{"compound": "tetragonal barium lutetium oxide (Ba2Lu2O5)", "space_group": "P4/mmm, No. 123", "system": "+1.5% (001) biaxial strain", "method": "PBEsol", "remark": "without LO-TO splitting", "highest zone-center phonon frequency [cm⁻¹]": 734}
{"compound": "tetragonal AgZnPO4 (silver zinc phosphate)", "space_group": "I-4, No. 82", "system": "biaxially strained by +1.6% in the (001) plane, cell otherwise fixed", "method": "r2SCAN+D3(BJ)", "remark": "without LO-TO splitting", "highest zone-center phonon frequency [cm⁻¹]": 1010}
{"compound": "tetragonal tantalum cobalt silicide (Ta8CoSi3)", "space_group": "P422, No. 89", "method": "PBEsol", "remark": "without LO-TO splitting", "highest zone-center phonon frequency [cm⁻¹]": 444}
{"compound": "trigonal molybdenum iridium silicide (MoIr2Si2)", "space_group": "P-3m1, No. 164", "method": "HSE06", "remark": "without LO-TO splitting", "highest zone-center phonon frequency [cm⁻¹]": 359}